Relaxed structures from a DFT study of a Ge vacancy near the interface of HfO2 on Ge(001)

They can include metastable forms and reference structures, such as a clean host or a free molecule. Learned potentials proposed many of the starting structures, and made any amorphous part.

A periodic cell (Ge87H4Hf37O86, charge +2), relaxed in r2SCAN:
214
Lattice="11.3521 0 0 0 11.3521 0 -0.0988 -0.4446 27.7928" pbc="T T T"
Ge 11.02 8.816 0.448
Ge 0.439 2.434 0.454
Ge 5.851 7.925 0.534
Ge 3.317 4.991 0.575
Ge 8.14 5.491 0.553
Ge 2.666 0 0.663
Ge 8.706 0.031 0.676
Ge 5.114 3.21 0.675
Ge 9.779 7.035 1.689
Ge 7.053 9.8 1.723
Ge 1.477 4.103 1.917
Ge 4.162 6.87 1.942
Ge 4.187 1.367 1.969
Ge 10.083 1.44 2.035
Ge 1.264 9.873 1.992
Ge 6.908 4.083 2.08
Ge 11.262 5.592 3.147
Ge 5.635 11.207 3.235
Ge 2.73 8.379 3.29
Ge 8.44 8.418 3.266
Ge 8.476 2.734 3.381
Ge 2.76 2.692 3.459
Ge 5.589 5.589 3.485
Ge 11.313 11.268 3.504
Ge 7.046 1.244 4.726
Ge 9.881 4.225 4.728
Ge 1.311 6.94 4.688
Ge 4.188 9.828 4.704
Ge 4.168 4.13 4.842
Ge 7.031 7.053 4.788
Ge 9.828 9.799 4.773
Ge 1.375 1.321 4.904
Ge 11.27 8.361 6.149
Ge 5.627 2.688 6.173
Ge 11.265 2.781 6.219
Ge 2.715 5.564 6.188
Ge 8.451 5.616 6.189
Ge 5.579 8.438 6.204
Ge 2.812 11.222 6.239
Ge 8.421 11.214 6.2
Ge 9.839 1.311 7.591
Ge 7.012 4.156 7.571
Ge 4.126 6.996 7.59
Ge 9.858 7.003 7.637
Ge 1.34 9.769 7.57
Ge 7.013 9.833 7.643
Ge 4.234 1.31 7.653
Ge 1.332 4.176 7.661
Ge 8.43 2.752 9.008
Ge 5.575 5.588 9.004
Ge 11.272 11.2 8.984
Ge 5.62 -0.113 9.11
Ge 2.787 2.751 9.074
Ge 11.252 5.585 9.096
Ge 2.722 8.396 9.065
Ge 8.434 8.423 9.089
Ge 1.356 1.235 10.38
Ge 6.926 7.051 10.432
Ge 4.214 9.751 10.448
Ge 7.075 1.337 10.467
Ge 9.827 4.134 10.463
Ge 4.178 4.219 10.514
Ge 1.26 7.032 10.528
Ge 9.884 9.843 10.513
Ge 11.239 2.562 11.818
Ge 8.359 5.615 11.834
Ge 2.741 -0.183 11.855
Ge 5.635 2.756 11.887
Ge 2.583 5.524 11.947
Ge 8.518 -0.038 11.963
Ge 5.325 8.191 12.031
Ge 11.221 8.432 12.071
Ge 6.869 9.872 12.983
Ge 4.157 1.293 13.15
Ge 1.094 4.087 13.224
Ge 7.104 4.108 13.313
Ge 9.795 6.887 13.377
Ge 10.012 1.271 13.501
Ge 1.552 9.675 13.482
O 2.844 8.499 13.827
Ge 3.317 6.768 13.924
Ge 5.52 5.67 14.398
Ge 7.95 8.297 14.526
Ge 5.594 -0.095 14.572
Ge 2.64 2.621 14.631
Ge 9.13 3.325 14.613
Ge 10.852 5.134 14.819
O 6.525 7.176 14.827
Ge 0.432 0.114 15.058
H 6.497 0.785 15.496
O 2.663 6.249 15.495
O 4.616 10.192 15.519
O 1.681 1.412 15.659
O 3.737 3.412 15.719
O 5.525 5.36 16.201
O 7.734 8.784 16.242
O 8.745 3.01 16.343
O 1.121 8.474 16.527
O 11.026 -0.256 16.598
O 8.233 5.948 16.699
H 0.239 5.56 16.772
Hf 6.415 7.143 16.956
O 4.444 7.956 17.238
Hf 2.385 7.204 17.267
O 5.949 3.019 17.447
O 8.327 0.448 17.533
Hf 4.252 4.186 17.534
Hf 7.62 4.159 17.506
Hf 4.303 10.027 17.488
O 2.333 10.632 17.462
O 4.429 0.86 17.555
O 0.38 5.909 17.705
O 10.049 8.623 17.794
Hf 2.448 1.235 17.896
O 2.306 3.285 17.867
O 6.261 10.364 17.89
Hf 0.519 9.727 17.994
Hf 6.44 1.13 18.07
Hf 8.31 9.804 18.051
Hf 9.696 6.715 18.151
O 3.079 5.619 18.533
O 5.95 5.641 18.507
Hf 9.866 1.439 18.561
O 7.71 7.702 18.57
O 0.545 1.207 18.708
O 10.508 3.531 18.811
O 8.055 2.595 18.967
O 1.905 8.245 18.977
Hf 0.997 4.217 19.074
O 8.484 5.182 19.054
O 9.93 10.753 19.195
O 4.137 9.894 19.632
O 4.349 3.631 19.693
O 5.886 0.868 19.947
O 2.908 1.096 19.89
O 1.015 10.354 19.94
O 10.313 6.781 19.988
O 7.668 10.04 20.005
Hf 6.931 6.429 20.053
Hf 9.128 3.828 20.502
O 1.25 2.932 20.639
Hf 3.524 5.431 20.612
O 6.027 8.104 20.613
O 10.034 1.717 20.681
O 1.434 5.45 20.657
Hf 2.497 9.12 20.739
Hf 0.994 0.873 20.832
Hf 5.776 10.192 20.804
Hf 4.499 2.017 20.882
Hf 9.304 10.282 21.139
O 3.413 7.293 21.275
O 7.956 5.324 21.394
O 5.443 5.708 21.461
O 10.587 4.552 21.66
Hf 10.898 6.763 21.907
O 9.392 8.467 21.96
O 0.852 8.375 22.078
O 1.993 10.863 22.136
O 10.84 -0.19 22.225
O 8.179 2.99 22.172
O 4.144 9.486 22.154
O 8.219 0.117 22.314
O 5.411 0.289 22.348
O 3.138 4.351 22.291
O 3.235 1.734 22.448
O 5.413 3.079 22.431
Hf 1.099 4.031 22.396
Hf 5.125 7.675 22.447
Hf 9.608 1.704 22.822
Hf 6.765 4.48 22.807
O 6.727 9.222 22.784
O 0.328 2.133 23.087
O 0.864 5.855 23.346
Hf 3.621 -0.122 23.397
O 6.784 6.656 23.417
Hf 0.613 9.861 23.448
O 9.599 6.418 23.476
Hf 8.343 8.122 23.77
Hf 6.767 -0.21 23.921
Hf 3.865 3.195 23.862
O 1.873 3.723 24.431
O 4.603 7.46 24.378
O 10.313 9.076 24.44
O 2.384 9.879 24.419
O 9.598 3.236 24.476
O 8.939 0.824 24.564
O 4.956 4.729 24.564
O 4.986 10.422 24.726
O 6.515 1.651 24.819
O 7.412 4.423 24.758
O 3.036 1.427 24.884
O 0.135 0.021 24.96
O 7.924 9.781 25.004
Hf 1.068 1.835 25.068
Hf 9.377 5.282 25.127
Hf 1.52 5.735 25.331
Hf 6.063 6.265 25.351
O 8.114 6.9 25.531
Hf 3.67 8.854 25.641
Hf 9.678 10.604 25.622
Hf 8.115 2.429 25.651
O 2.185 7.514 25.738
O 11.081 5.643 26.051
O -0.028 2.511 26.606
O 2.712 4.841 26.732
O 5.233 7.776 26.672
H 0.204 7.99 26.912
O 8.475 0.606 26.988
O 8.625 4.072 26.974
H 5.525 2.374 27.063
O 3.391 9.885 27.323
O 1.491 0.736 27.597
O 6.636 5.986 27.607
O 9.828 9.782 27.587

A periodic cell (Ge87H4Hf37O86, charge +1, net moment 1 μB), relaxed in r2SCAN:
214
Lattice="11.3521 0 0 0 11.3521 0 -0.0988 -0.4446 27.7928" pbc="T T T"
Ge 11.08 8.803 0.431
Ge 0.347 2.468 0.472
Ge 8.171 5.532 0.531
Ge 5.869 7.958 0.509
Ge 2.663 0.077 0.604
Ge 3.307 5.011 0.644
Ge 5.115 3.241 0.653
Ge 8.768 11.332 0.662
Ge 9.82 7.045 1.675
Ge 7.076 9.808 1.71
Ge 4.202 1.393 1.942
Ge 1.454 4.107 1.934
Ge 4.197 6.899 1.942
Ge 6.929 4.109 2.037
Ge 1.294 9.914 1.956
Ge 10.082 1.409 2.064
Ge 11.277 5.615 3.154
Ge 8.47 8.426 3.243
Ge 5.656 11.228 3.204
Ge 2.758 8.414 3.26
Ge 2.763 2.686 3.445
Ge 8.482 2.752 3.353
Ge 5.62 5.6 3.464
Ge -0.006 11.261 3.505
Ge 7.064 1.264 4.701
Ge 9.897 4.231 4.707
Ge 1.337 6.973 4.67
Ge 4.218 9.84 4.674
Ge 4.188 4.141 4.806
Ge 7.064 7.057 4.761
Ge 9.851 9.803 4.76
Ge 1.398 1.317 4.898
Ge 5.649 2.705 6.142
Ge 11.292 8.377 6.138
Ge 11.283 2.784 6.185
Ge 2.741 5.575 6.153
Ge 8.474 5.623 6.159
Ge 5.612 8.448 6.161
Ge 2.841 11.215 6.207
Ge 8.451 11.235 6.168
Ge 7.05 4.164 7.546
Ge 4.158 7.011 7.547
Ge 4.256 1.311 7.599
Ge 9.868 1.323 7.574
Ge 1.357 4.171 7.617
Ge 9.877 7.004 7.608
Ge 1.366 9.785 7.557
Ge 7.043 9.846 7.596
Ge 5.585 5.581 8.948
Ge 5.66 -0.092 9.035
Ge 11.303 -0.132 8.969
Ge 2.799 2.715 9.009
Ge 8.468 2.765 8.989
Ge 11.276 5.577 9.029
Ge 2.74 8.381 9.022
Ge 8.469 8.448 9.035
Ge 1.385 1.242 10.392
Ge 7.094 1.344 10.42
Ge 9.894 4.138 10.444
Ge 4.189 4.179 10.414
Ge 6.983 7.019 10.363
Ge 4.184 9.833 10.36
Ge 1.282 6.999 10.468
Ge 9.922 9.844 10.481
Ge -0.001 2.647 11.826
Ge 5.63 2.747 11.804
Ge 2.686 5.536 11.839
Ge 8.42 5.637 11.764
Ge 5.569 8.447 11.81
Ge 2.777 -0.188 11.859
Ge 8.569 -0.005 11.882
Ge 11.292 8.425 12.005
Ge 4.182 1.321 13.149
Ge 6.99 9.98 13.095
Ge 7.102 4.141 13.165
Ge 3.921 7.151 13.177
Ge 1.288 4.129 13.286
Ge 9.797 6.963 13.328
Ge 10.073 1.263 13.419
Ge 1.612 9.604 13.464
O 2.716 8.251 13.897
Ge 5.63 5.715 14.377
Ge 9.014 3.242 14.523
Ge 10.731 5.046 14.516
Ge 8.046 8.331 14.543
Ge 5.579 -0.046 14.597
Ge 2.651 2.537 14.669
O 6.608 7.229 14.761
Ge 0.392 -0.001 14.98
O 4.568 10.198 15.439
H 6.49 0.823 15.51
O 1.547 1.341 15.527
H 11.171 5.334 15.942
O 3.588 2.86 16.09
O 5.784 5.232 16.09
O 8.576 3.016 16.216
O 7.841 8.816 16.231
O 3.11 5.641 16.304
O 1.083 8.398 16.467
O 10.958 10.94 16.469
O 8.359 5.95 16.666
Hf 6.44 7.183 16.931
O 4.649 7.995 17.183
Hf 7.461 4.188 17.411
Hf 2.038 6.959 17.369
O 2.316 10.685 17.396
O 8.328 0.452 17.531
O 4.468 0.759 17.526
O 5.795 3.058 17.543
Hf 4.035 4.393 17.54
Hf 4.289 9.98 17.47
Hf 2.537 1.348 17.726
O 0.296 5.923 17.851
Hf 0.538 9.726 17.947
O 6.273 10.347 17.913
O 2.191 3.358 18.048
O 10.08 8.525 17.968
Hf 6.423 1.164 18.057
Hf 8.335 9.8 18.091
Hf 9.702 6.595 18.19
O 5.802 5.711 18.418
O 0.56 1.203 18.608
Hf 9.86 1.447 18.581
O 7.66 7.707 18.562
O 8.012 2.615 18.893
O 10.446 3.539 18.875
O 2.841 5.618 18.882
O 1.939 8.264 18.928
O 8.278 5.166 18.987
O 9.968 10.741 19.123
Hf 0.9 4.341 19.201
O 4.126 9.917 19.585
O 2.95 1.168 19.786
O 5.866 0.917 19.935
O 4.314 3.74 19.891
O 1.03 10.339 19.883
Hf 6.809 6.43 19.995
O 7.703 10.129 20.038
O 10.157 6.351 20.141
Hf 9.003 3.875 20.449
O 9.93 1.562 20.633
O 6.012 8.149 20.581
Hf 1.108 0.88 20.696
O 1.237 2.956 20.73
Hf 2.537 9.146 20.697
Hf 5.782 10.248 20.738
Hf 3.418 5.425 20.827
Hf 4.493 2.069 20.913
O 1.203 5.495 20.948
Hf 9.361 10.487 21.131
O 7.871 5.364 21.347
O 3.378 7.34 21.337
O 5.379 5.758 21.499
O 10.41 3.987 21.887
Hf 10.987 6.792 21.901
O 9.476 8.635 21.893
O 0.889 8.372 22.041
O 2.058 10.862 22.039
O 8.007 2.993 22.088
O 4.2 9.555 22.094
O 10.95 -0.123 22.226
O 5.417 0.363 22.325
O 8.29 0.234 22.435
O 3.186 1.778 22.447
Hf 5.141 7.745 22.424
O 3.016 4.43 22.52
O 5.331 3.137 22.554
Hf 0.988 3.937 22.557
O 6.754 9.298 22.736
Hf 9.647 1.918 22.779
Hf 6.755 4.508 22.796
O 0.358 2.072 23.309
Hf 3.631 -0.082 23.353
O 9.551 6.492 23.354
O 6.779 6.749 23.371
Hf 0.637 9.89 23.383
O 0.66 5.767 23.483
Hf 8.369 8.225 23.662
Hf 6.753 -0.17 23.883
Hf 3.816 3.252 23.962
O 2.451 9.828 24.292
O 9.547 3.418 24.419
O 4.604 7.507 24.354
O 10.355 9.079 24.387
O 9.41 0.97 24.629
O 1.811 3.707 24.626
O 7.384 4.629 24.73
O 4.994 10.471 24.702
O 4.876 4.759 24.756
O 3.066 1.419 24.904
O 6.83 1.628 24.879
O 8.005 9.908 24.927
Hf 9.352 5.42 25.043
O 0.35 -0.146 25.078
Hf 1.083 1.75 25.192
Hf 6.089 6.326 25.303
Hf 1.432 5.729 25.418
O 8.136 7.05 25.476
Hf 3.649 8.859 25.595
Hf 9.79 10.605 25.591
Hf 8.408 2.383 25.74
O 2.177 7.511 25.733
O 10.99 5.727 26.144
O 11.068 2.397 26.627
O 5.23 7.827 26.67
O 2.577 4.888 26.87
H 0.31 7.999 26.913
O 8.572 0.567 27.002
H 5.487 2.397 27.037
O 8.641 4.12 26.966
O 3.338 9.96 27.248
O 1.525 0.895 27.578
O 6.693 6.06 27.603
O 9.883 9.748 27.585

A periodic cell (Ge87H4Hf37O86), relaxed in r2SCAN:
214
Lattice="11.3521 0 0 0 11.3521 0 -0.0988 -0.4446 27.7928" pbc="T T T"
Ge 0.385 2.436 0.455
Ge 5.863 7.917 0.527
Ge 11.048 8.787 0.489
Ge 2.656 0.03 0.646
Ge 3.299 4.985 0.6
Ge 8.153 5.492 0.552
Ge 8.743 -0.008 0.683
Ge 5.104 3.209 0.679
Ge 9.782 7.026 1.721
Ge 7.058 9.79 1.731
Ge 1.449 4.098 1.923
Ge 4.168 6.87 1.944
Ge 4.185 1.366 1.978
Ge 1.281 9.887 2.003
Ge 10.08 1.418 2.066
Ge 6.911 4.079 2.072
Ge 11.262 5.59 3.179
Ge 5.637 11.205 3.246
Ge 2.744 8.386 3.303
Ge 8.437 8.413 3.289
Ge 8.472 2.732 3.393
Ge 2.744 2.683 3.466
Ge 5.594 5.583 3.489
Ge 11.322 11.257 3.533
Ge 7.044 1.244 4.746
Ge 1.318 6.948 4.709
Ge 4.195 9.829 4.729
Ge 4.163 4.126 4.848
Ge 9.876 4.22 4.754
Ge 7.026 7.046 4.812
Ge 9.829 9.793 4.8
Ge 1.374 1.319 4.935
Ge 5.62 2.686 6.188
Ge 11.262 2.777 6.24
Ge 2.724 5.563 6.202
Ge 8.448 5.613 6.209
Ge 5.582 8.437 6.224
Ge 11.271 8.36 6.171
Ge 8.422 11.214 6.217
Ge 2.814 11.222 6.262
Ge 9.833 1.313 7.625
Ge 7.005 4.155 7.6
Ge 4.124 7 7.624
Ge 1.339 9.771 7.604
Ge 4.236 1.309 7.687
Ge 1.336 4.176 7.68
Ge 9.857 7 7.664
Ge 7.013 9.838 7.67
Ge 11.276 -0.144 9.004
Ge 8.421 2.751 9.03
Ge 5.575 5.593 9.022
Ge 5.616 -0.127 9.122
Ge 2.785 2.75 9.083
Ge 11.253 5.579 9.09
Ge 2.714 8.393 9.087
Ge 8.436 8.425 9.09
Ge 1.352 1.249 10.42
Ge 7.06 1.336 10.495
Ge 9.839 4.132 10.484
Ge 4.174 4.222 10.536
Ge 6.926 7.06 10.463
Ge 4.189 9.758 10.492
Ge 9.88 9.851 10.534
Ge 1.249 7.02 10.555
Ge 11.255 2.604 11.821
Ge 8.375 5.626 11.799
Ge 2.748 -0.169 11.854
Ge 5.614 2.75 11.882
Ge 8.521 -0.037 11.951
Ge 2.567 5.518 11.952
Ge 5.345 8.211 12.011
Ge 11.2 8.415 12.072
Ge 6.896 9.881 13.034
Ge 4.129 1.323 13.206
Ge 1.108 4.089 13.303
Ge 7.112 4.12 13.261
Ge 9.765 6.883 13.424
Ge 10.014 1.291 13.48
Ge 1.539 9.681 13.458
Ge 3.355 6.787 13.895
O 2.802 8.498 13.878
Ge 5.549 5.669 14.376
Ge 5.596 -0.073 14.526
Ge 7.971 8.303 14.509
Ge 2.634 2.643 14.606
Ge 9.114 3.339 14.578
Ge 10.822 5.136 14.813
O 6.517 7.191 14.831
Ge 0.42 0.124 15.036
H 6.469 0.797 15.503
O 2.724 6.249 15.497
O 4.641 10.19 15.505
O 1.667 1.421 15.667
O 3.71 3.398 15.769
O 5.596 5.315 16.192
O 8.683 3.013 16.311
O 7.729 8.789 16.252
O 1.09 8.461 16.516
O 11.01 -0.247 16.591
O 8.224 5.966 16.69
H 0.203 5.541 16.75
Hf 6.403 7.162 16.934
Hf 2.359 7.19 17.239
O 4.427 7.945 17.226
Hf 4.285 10.022 17.431
O 2.316 10.628 17.444
O 8.308 0.427 17.515
O 4.417 0.841 17.524
O 5.898 3.02 17.505
Hf 4.228 4.216 17.523
Hf 7.567 4.17 17.452
O 0.364 5.898 17.688
Hf 2.437 1.248 17.826
O 10.04 8.608 17.819
O 2.285 3.296 17.902
Hf 6.424 1.123 18.039
Hf 0.503 9.728 17.97
O 6.234 10.336 17.953
Hf 9.675 6.693 18.121
Hf 8.296 9.792 18.057
Hf 9.857 1.428 18.529
O 5.893 5.673 18.502
O 3.029 5.627 18.555
O 7.701 7.702 18.573
O 0.544 1.209 18.691
O 10.499 3.528 18.806
O 8.053 2.58 18.935
O 8.432 5.163 19.016
O 1.883 8.236 18.962
Hf 0.978 4.237 19.083
O 9.922 10.756 19.178
O 4.097 9.896 19.595
O 4.325 3.662 19.72
O 5.863 0.891 19.922
O 2.909 1.113 19.854
O 1 10.349 19.916
Hf 6.906 6.427 20.031
O 10.279 6.694 19.975
O 7.671 10.081 20.033
Hf 9.1 3.827 20.463
O 1.238 2.941 20.649
Hf 3.493 5.439 20.624
O 6.025 8.118 20.592
O 10.022 1.691 20.665
O 1.39 5.471 20.692
Hf 2.492 9.114 20.699
Hf 5.74 10.203 20.727
Hf 1.015 0.871 20.791
Hf 4.48 2.033 20.869
Hf 9.318 10.329 21.142
O 3.412 7.303 21.27
O 7.941 5.325 21.367
O 5.425 5.712 21.461
O 10.557 4.493 21.676
Hf 10.913 6.737 21.871
O 9.419 8.504 21.922
O 0.861 8.341 22.034
O 8.145 2.992 22.131
O 4.175 9.499 22.11
O 2.011 10.847 22.09
O 10.878 -0.189 22.221
O 5.409 0.295 22.32
O 3.104 4.366 22.312
O 8.271 0.144 22.407
O 3.21 1.736 22.427
Hf 1.066 4.008 22.422
Hf 5.136 7.686 22.428
O 5.392 3.08 22.463
Hf 9.615 1.748 22.798
Hf 6.771 4.48 22.8
O 6.746 9.217 22.789
O 0.335 2.107 23.129
Hf 3.619 -0.127 23.359
O 0.835 5.833 23.362
O 9.594 6.444 23.434
O 6.787 6.672 23.385
Hf 0.638 9.83 23.403
Hf 8.363 8.154 23.739
Hf 6.731 -0.247 23.898
Hf 3.831 3.216 23.86
O 2.441 9.788 24.318
O 9.589 3.352 24.413
O 4.61 7.468 24.358
O 10.348 9.05 24.412
O 1.845 3.705 24.461
O 9.346 0.912 24.639
O 4.914 4.73 24.602
O 7.393 4.518 24.75
O 4.981 10.439 24.717
O 6.788 1.587 24.823
O 3.041 1.413 24.865
O 0.318 -0.112 25.008
O 8.003 9.863 24.963
Hf 1.06 1.776 25.09
Hf 9.356 5.334 25.098
Hf 1.497 5.713 25.348
Hf 6.077 6.271 25.325
O 8.115 6.977 25.502
Hf 3.659 8.829 25.634
Hf 9.788 10.576 25.629
Hf 8.34 2.372 25.712
O 2.194 7.485 25.755
O 11.058 5.658 26.059
O 11.177 2.408 26.584
O 5.236 7.78 26.667
O 2.649 4.808 26.765
O 8.558 0.573 26.993
O 8.657 4.09 26.966
H 0.239 7.95 26.959
H 5.495 2.371 27.062
O 3.34 9.925 27.266
O 1.508 0.805 27.583
O 6.664 5.995 27.587
O 9.87 9.751 27.6

A periodic cell (Ge87H4Hf37O86), relaxed in r2SCAN:
214
Lattice="11.3521 0 0 0 11.3521 0 -0.0988 -0.4446 27.7928" pbc="T T T"
Ge 0.353 2.4 0.476
Ge 8.152 5.475 0.528
Ge 5.861 7.899 0.506
Ge 11.095 8.72 0.495
Ge 2.651 0.007 0.643
Ge 3.28 4.947 0.623
Ge 5.092 3.171 0.66
Ge 8.8 11.255 0.684
Ge 9.804 6.974 1.714
Ge 7.076 9.743 1.723
Ge 1.447 4.047 1.947
Ge 4.184 6.831 1.936
Ge 4.194 1.327 1.974
Ge 6.918 4.038 2.038
Ge 1.307 9.838 2.01
Ge 10.087 1.356 2.086
Ge 11.271 5.545 3.191
Ge 5.657 11.165 3.235
Ge 2.77 8.335 3.304
Ge 8.459 8.364 3.278
Ge 8.473 2.689 3.379
Ge 2.754 2.627 3.472
Ge 5.613 5.537 3.47
Ge -0.006 11.202 3.536
Ge 7.061 1.199 4.742
Ge 9.892 4.16 4.747
Ge 1.337 6.901 4.713
Ge 4.229 9.77 4.721
Ge 4.185 4.082 4.835
Ge 7.051 6.99 4.794
Ge 9.848 9.745 4.796
Ge 1.397 1.253 4.936
Ge 5.64 2.639 6.179
Ge 11.278 2.708 6.23
Ge 2.736 5.496 6.2
Ge 8.472 5.564 6.194
Ge 11.294 8.322 6.172
Ge 5.626 8.384 6.218
Ge 2.844 11.156 6.248
Ge 8.447 11.17 6.216
Ge 9.862 1.254 7.64
Ge 7.046 4.101 7.584
Ge 4.146 6.95 7.595
Ge 9.882 6.95 7.649
Ge 1.363 9.732 7.611
Ge 4.254 1.247 7.659
Ge 1.356 4.079 7.674
Ge 7.055 9.788 7.676
Ge 8.456 2.705 9.039
Ge 5.576 5.511 8.979
Ge 11.277 5.512 9.046
Ge 11.318 11.168 9.044
Ge 2.784 2.617 9.088
Ge 2.741 8.335 9.067
Ge 8.512 8.398 9.109
Ge 5.637 11.187 9.098
Ge 6.98 6.963 10.379
Ge 1.416 1.112 10.538
Ge 7.084 1.279 10.481
Ge 4.194 4.098 10.463
Ge 9.9 4.087 10.482
Ge 1.306 6.899 10.492
Ge 4.144 9.793 10.463
Ge 10.005 9.773 10.611
Ge 8.372 5.561 11.773
Ge 5.524 8.332 11.821
Ge 8.557 -0.078 11.923
Ge 0.038 2.645 11.853
Ge 5.588 2.655 11.872
Ge 2.772 5.543 11.88
Ge 0.018 8.252 12.116
Ge 2.667 10.916 12.091
Ge 6.922 9.934 13.097
Ge 4.067 1.249 13.199
Ge 6.994 4.151 13.208
Ge 1.302 4.17 13.319
Ge 9.712 6.913 13.34
Ge 3.818 7.244 13.311
Ge 9.914 1.417 13.387
Ge 1.644 8.965 14.004
Ge 5.526 5.772 14.365
Ge 8.929 3.341 14.53
Ge 10.706 5.05 14.503
Ge 8.007 8.337 14.515
Ge 5.505 -0.1 14.579
O 0.513 10.241 14.601
Ge 2.624 2.582 14.678
O 6.559 7.243 14.8
Ge 0.013 0.462 15.149
O 4.537 10.112 15.481
H 6.413 0.723 15.554
O 1.432 1.516 15.619
O 1.705 8.126 15.602
H 11.085 5.302 15.952
O 3.588 2.808 16.137
O 5.717 5.284 16.108
O 3.079 5.534 16.216
O 7.77 8.849 16.227
O 8.643 3.048 16.269
O 8.3 6.023 16.655
O 10.7 0.18 16.758
Hf 6.423 7.208 16.917
Hf 2.239 7.027 17.196
O 4.492 7.907 17.215
O 2.188 10.754 17.318
Hf 7.522 4.242 17.438
O 8.197 0.46 17.526
O 4.407 0.72 17.527
O 5.84 3.078 17.516
Hf 4.072 4.375 17.481
Hf 4.163 9.944 17.455
Hf 2.513 1.409 17.714
O 10.191 8.725 17.717
O 0.386 6.083 17.758
Hf 6.344 1.175 18.006
O 6.168 10.266 18.011
O 2.173 3.408 18.052
Hf 9.784 6.774 18.07
Hf 8.266 9.835 18.058
Hf 0.427 10.114 18.151
Hf 9.86 1.475 18.419
O 5.947 5.719 18.44
O 7.748 7.768 18.541
O 0.587 1.094 18.715
O 1.868 8.501 18.663
O 10.533 3.513 18.771
O 2.956 5.726 18.764
O 8.061 2.638 18.884
O 8.486 5.214 18.963
Hf 0.904 4.474 19.113
O 9.896 10.808 19.14
O 4.028 9.959 19.566
O 2.925 1.204 19.796
O 4.326 3.746 19.817
O 5.846 0.952 19.904
Hf 6.941 6.487 19.982
O 10.236 6.799 19.979
O 0.876 10.352 20.049
O 7.695 10.154 20.051
Hf 9.085 3.83 20.403
O 6.035 8.178 20.537
Hf 5.736 10.262 20.639
O 10.037 1.703 20.66
O 1.243 3.061 20.662
Hf 3.475 5.46 20.724
Hf 2.484 9.142 20.663
Hf 1.092 1.016 20.809
O 1.321 5.603 20.833
Hf 4.479 2.094 20.885
Hf 9.362 10.416 21.143
O 3.418 7.382 21.216
O 7.933 5.345 21.297
O 5.428 5.781 21.44
O 10.522 4.517 21.64
Hf 10.92 6.768 21.844
O 9.441 8.597 21.926
O 0.891 8.344 22.003
O 4.189 9.564 22.043
O 2.035 10.866 22.048
O 8.12 3.02 22.089
O 10.886 -0.158 22.282
O 5.413 0.351 22.301
O 8.289 0.196 22.431
O 3.16 1.777 22.397
O 3.047 4.453 22.437
Hf 5.158 7.76 22.385
O 5.346 3.141 22.541
Hf 1.01 4.062 22.459
Hf 6.787 4.518 22.741
Hf 9.604 1.783 22.777
O 6.745 9.256 22.779
O 0.346 2.116 23.084
Hf 3.622 -0.094 23.33
O 6.776 6.726 23.34
O 0.744 5.853 23.441
O 9.547 6.469 23.38
Hf 0.655 9.828 23.369
Hf 8.362 8.189 23.707
Hf 6.729 -0.225 23.876
Hf 3.774 3.27 23.916
O 2.486 9.756 24.24
O 4.606 7.504 24.313
O 9.595 3.387 24.393
O 10.398 9.012 24.41
O 1.759 3.713 24.523
O 9.598 0.932 24.657
O 7.354 4.63 24.667
O 4.981 10.494 24.705
O 2.972 1.427 24.839
O 4.807 4.746 24.779
O 7.007 1.557 24.856
O 8.064 9.922 24.916
O 0.429 -0.196 25.048
Hf 0.981 1.759 25.053
Hf 9.317 5.38 25.052
Hf 6.056 6.294 25.279
Hf 1.429 5.714 25.395
O 8.106 7.031 25.481
Hf 3.643 8.825 25.607
Hf 9.868 10.53 25.62
Hf 8.555 2.295 25.784
O 2.196 7.476 25.768
O 10.981 5.691 26.096
O 11.067 2.329 26.609
O 5.226 7.784 26.655
O 2.526 4.793 26.841
O 8.631 4.091 26.927
O 8.651 0.496 27.007
H 5.467 2.318 27.046
H 0.324 7.9 26.982
O 3.321 9.936 27.234
O 1.487 0.792 27.621
O 6.678 6 27.579
O 9.92 9.672 27.6
